Computed values

Ba3HfTi2O9 (Pmm2), Sr incorporated on the Ba sublattice (site 1 of 2), on 1 of 6 sublattice sites by PET-OMat-S+D3(BJ) (machine-learned potential) => substitution energy -0.11 eV
ZrNCl, Br incorporated on the Cl sublattice in a sheet, on 1 of 8 sublattice sites by r2SCAN meta-GGA (remark: doubtful: it includes the strain energy of another functional's geometry) => substitution energy 0.38 eV
Ag3AsS4 (P-43m), Si substituting for As, 1 in 4 by DFT (PBE) => substitution energy -1.87 eV
MnFe6Co (P4/mmm), Cu incorporated on the Co sublattice, on 1 of 4 sublattice sites by PET-OMat-S (machine-learned potential) => substitution energy 0.72 eV
HfTi2N3 (P-3m1), Zr substituting for Hf, 1 in 4 by SevenNet-l3i5 (machine-learned potential) => substitution energy 0.28 eV
BiFe2AlO6 (R3), Ti substituting for Fe (site 1 of 2), 1 in 8 by DFT (PBE) => substitution energy -4.85 eV
MgScGaSnN4 (Pm), Si incorporated on the N sublattice (next to 1 Ga, 2 Mg and 1 Sn), 1 in every 16, with +3.6% equibiaxial strain parallel to (100) in the ordered crystal's frame by DFT-LDA (remark: doubtful: it includes the strain energy of another functional's geometry) => substitution energy 4.62 eV
HfZrTi2O8 (P2), Ta incorporated on the Ti sublattice (site 2 of 2), on 1 of 4 sublattice sites by PET-OMat-S+D3(BJ) (machine-learned potential) => substitution energy 0.89 eV
Mg2BeCd2Te5 (Cm), As incorporated on the Te sublattice (site 3 of 5), on 1 of 15 sublattice sites by PET-MAD-S 1.6 (machine-learned potential) => substitution energy 1.23 eV
Si8C5Ge3 (P-4), N incorporated on the C sublattice (site 4 of 4), on 1 of 10 sublattice sites by MACE-MPA-0 (machine-learned potential) => substitution energy -0.77 eV
stannite-type Cu2CdSnSe4, Ga incorporated on the Sn sublattice, on 1 of 4 sublattice sites by r2SCAN meta-GGA => substitution energy -0.59 eV
Ge3Si2 (P1), As incorporated on the Ge sublattice (site 2 of 6), on 1 of 18 sublattice sites by DFT (PBEsol) (remark: doubtful) => substitution energy 0.50 eV
GaAl3Sb4 (R3m), In incorporated on the Ga sublattice, on 1 of 4 sublattice sites by DFT (PBE) => substitution energy 0.17 eV
NbSSe (P-3m1), Fe incorporated on the Nb sublattice, on 1 of 8 sublattice sites by SevenNet-0 (machine-learned potential) (remark: doubtful: it includes the strain energy of another functional's geometry) => substitution energy 2.24 eV
NiCuAl4 (P3m1), Si incorporated on the Al sublattice (next to 3 Ni), on 1 of 16 sublattice sites by DFT-LDA (remark: doubtful: it includes the strain energy of another functional's geometry) => substitution energy 0.07 eV
WGeSi (I4mm), Zn incorporated on the Ge sublattice, on 1 of 9 sublattice sites by DFT (PBEsol) => substitution energy 0.35 eV
WMoN2 (P3m1), Nb incorporated on the W sublattice (site 2 of 2), on 1 of 8 sublattice sites by PBE+rVV10L (remark: doubtful: it includes the strain energy of another functional's geometry) => substitution energy -1.71 eV
GaAl4PAs4 (R3m), Ge incorporated on the As sublattice (site 2 of 4), on 1 of 16 sublattice sites by DFT (PBE) (remark: doubtful) => substitution energy 1.34 eV
Sn2S3Se (Imm2), Te incorporated on the Se sublattice, on 1 of 4 sublattice sites by DFT-LDA (remark: doubtful: it includes the strain energy of another functional's geometry) => substitution energy 0.60 eV
WSiC2 (P63mc), P incorporated on the C sublattice (4-fold site), on 1 of 16 sublattice sites by r2SCAN meta-GGA (remark: doubtful: it includes the strain energy of another functional's geometry) => substitution energy -0.48 eV
HfTiS4 (Cmmm), Zr incorporated on the Hf sublattice, on 1 of 4 sublattice sites by WC (remark: doubtful: it includes the strain energy of another functional's geometry) => substitution energy 0.02 eV
PtCuAl2 (P4mm), Au incorporated on the Pt sublattice, on 1 of 8 sublattice sites by PET-OMat-S (machine-learned potential) => substitution energy 1.05 eV
TiSn3S8 (R-3m), P substituting for S (next to 2 Sn and 1 Ti), 1 in 16 by PET-OMat-S (machine-learned potential) => substitution energy 1.93 eV
Ge3Si7 (Cm), Al incorporated on the Ge sublattice (site 1 of 3), on 1 of 9 sublattice sites by DFT-LDA (remark: doubtful: it includes the strain energy of another functional's geometry) => substitution energy 0.76 eV
Sn2Si3Ge5 (Cm), In incorporated on the Sn sublattice (site 2 of 2), on 1 of 6 sublattice sites by r2SCAN meta-GGA (remark: doubtful: it includes the strain energy of another functional's geometry) => substitution energy 0.14 eV
Pb2Ti2P3F3 (P2/m), Si substituting for P (site 1 of 2), 1 in 9 by optB88-vdW (remark: doubtful: it includes the strain energy of another functional's geometry) => substitution energy 1.35 eV
Sc2InAl3N6 (P31m), O incorporated on the N sublattice (next to 3 Al and 1 In), on 1 of 18 sublattice sites by MACE-MPA-0 (machine-learned potential) => substitution energy -2.00 eV
chalcostibite CuSbS2, Pb incorporated on the Sb sublattice, on 1 of 8 sublattice sites by DFT (PBEsol) (remark: doubtful: it includes the strain energy of another functional's geometry) => substitution energy -0.08 eV
SnGe (Cm), Sb incorporated on the Ge sublattice (site 1 of 5), on 1 of 15 sublattice sites by BLYP (remark: doubtful: it includes the strain energy of another functional's geometry) => substitution energy 0.01 eV
InGa3Se2S2 (P3m1), Sn incorporated on the In sublattice, on 1 of 4 sublattice sites by PET-OMat-S+D3(BJ) (machine-learned potential) => substitution energy 0.66 eV
Cu2Al3 (I4/mmm), Cd incorporated on the Al sublattice (next to 8 Al and 4 Cu), on 1 of 15 sublattice sites by DFT-LDA (remark: doubtful: it includes the strain energy of another functional's geometry) => substitution energy 0.59 eV
zinc-blende GaAs (F-43m), Si substituting for As, 1 in 16 by DFT (PBE) => substitution energy 1.30 eV